First-principles data

With r²SCAN+rVV10, we obtain for FrZnCmS3 (Cmcm) a nearest neighbours (Zn–S) of 2.30 Å, a nearest neighbours (Cm–S) of 2.78 Å and a nearest neighbours (Fr–S) of 3.59 Å. Calculations on SrMgSb2 (Pnma) with r²SCAN+rVV10 yield a nearest neighbours (Mg–Sb) of 2.87 Å, a nearest neighbours (Sb–Sb) of 2.95 Å and a nearest neighbours (Sr–Sb) of 3.39 Å. With r²SCAN+rVV10, we obtain for C30H35N3O4 (P1) a nearest neighbours (H–O) of 0.99 Å, a nearest neighbours (H–N) of 1.05 Å, a nearest neighbours (C–H) of 1.07 Å, a nearest neighbours (C–N) of 1.32 Å, a nearest neighbours (C–C) of 1.34 Å and a nearest neighbours (C–O) of 1.36 Å. Calculations on SrMoCoP2 (I-4m2) with r2SCAN yield a nearest neighbours (Co–P) of 2.34 Å, a nearest neighbours (Mo–P) of 2.34 Å and a nearest neighbours (Sr–P) of 3.27 Å. With r2SCAN, we obtain for La8CoIrPt2 (P2/m) a nearest neighbours (La–Co) of 2.74 Å, a nearest neighbours (La–Ir) of 2.86 Å and a nearest neighbours (La–Pt) of 2.88 Å. Calculations on SrPd4In6 (I-42m) with r2SCAN yield a nearest neighbours (Pd–In) of 2.66 Å and a nearest neighbours (Sr–Pd) of 3.35 Å. Calculations on Sc3AlSi2 (Immm) with r2SCAN yield a nearest neighbours (Al–Si) of 2.71 Å and a nearest neighbours (Sc–Si) of 2.76 Å. With r2SCAN, we obtain for plutonium tetraboride (P4/mbm) a nearest neighbours (B–B) of 1.63 Å and a nearest neighbours (Pu–B) of 2.72 Å. Calculations on cubic Laves phase dysprosium dialuminide with r2SCAN yield a nearest neighbours (Al–Al) of 2.77 Å and a nearest neighbours (Dy–Al) of 3.25 Å. With r²SCAN+rVV10, we obtain for indium(III) iodide (C2/c) a nearest neighbours (In–I) of 2.69 Å. With r²SCAN+rVV10, we obtain for C18H13BrN2O2 (Pc) a nearest neighbours (H–O) of 1.00 Å, a nearest neighbours (H–N) of 1.03 Å, a nearest neighbours (C–H) of 1.08 Å, a nearest neighbours (C–O) of 1.23 Å, a nearest neighbours (C–N) of 1.29 Å and a nearest neighbours (C–C) of 1.37 Å. Calculations on CaHo2S4 (Pnma) with r2SCAN yield a nearest neighbours (Ho–S) of 2.70 Å and a nearest neighbours (Ca–S) of 2.87 Å. With r²SCAN+rVV10, we obtain for Tl2ReCl2F4 (C2/m) a nearest neighbours (Re–F) of 1.96 Å, a nearest neighbours (Re–Cl) of 2.36 Å and a nearest neighbours (Tl–F) of 2.85 Å. Calculations on MgCuZn3 (Cmcm) with r2SCAN yield a nearest neighbours (Cu–Cu) of 2.45 Å, a nearest neighbours (Cu–Zn) of 2.49 Å, a nearest neighbours (Zn–Zn) of 2.49 Å and a nearest neighbours (Mg–Zn) of 2.83 Å. Calculations on Ir3ZnAl2 (P4/mmm) with r2SCAN yield a nearest neighbours (Ir–Al) of 2.55 Å and a nearest neighbours (Ir–Zn) of 2.62 Å. Calculations on Mg14ZrAl (Amm2) with r2SCAN yield a nearest neighbours (Mg–Al) of 3.05 Å, a nearest neighbours (Mg–Mg) of 3.06 Å and a nearest neighbours (Mg–Zr) of 3.10 Å. With r²SCAN+U, we obtain for TlCdVF6 (Imma) a nearest neighbours (V–F) of 1.91 Å, a nearest neighbours (Cd–F) of 2.15 Å and a nearest neighbours (Tl–F) of 2.87 Å. With r²SCAN+U, we obtain for CeNi(BO3)2 (R-3) a nearest neighbours (B–O) of 1.38 Å, a nearest neighbours (Ni–O) of 2.08 Å and a nearest neighbours (Ce–O) of 2.29 Å. Calculations on Cu6ZnGa3 (P2_1/m) with r2SCAN yield a nearest neighbours (Cu–Ga) of 2.55 Å, a nearest neighbours (Cu–Zn) of 2.55 Å and a nearest neighbours (Cu–Cu) of 2.56 Å. With r2SCAN, we obtain for La2Au2Al3 (C2/m) a nearest neighbours (Au–Al) of 2.68 Å, a nearest neighbours (Al–Al) of 2.69 Å and a nearest neighbours (La–Au) of 3.17 Å. Calculations on KTlPb2Cl8 (P2/m) with r²SCAN+rVV10 yield a nearest neighbours (Tl–Cl) of 2.60 Å, a nearest neighbours (Pb–Cl) of 2.80 Å and a nearest neighbours (K–Cl) of 3.00 Å. Calculations on CsSbTe2 (P2_1/c) with r²SCAN+rVV10 yield a nearest neighbours (Sb–Te) of 2.78 Å and a nearest neighbours (Cs–Te) of 3.84 Å. Calculations on TiRhCu (C2/c) with r2SCAN yield a nearest neighbours (Ti–Rh) of 2.51 Å and a nearest neighbours (Cu–Cu) of 2.52 Å. With r²SCAN+rVV10, we obtain for BaCeCuSe3 (Cmcm) a nearest neighbours (Cu–Se) of 2.45 Å, a nearest neighbours (Ce–Se) of 2.91 Å and a nearest neighbours (Ba–Se) of 3.25 Å.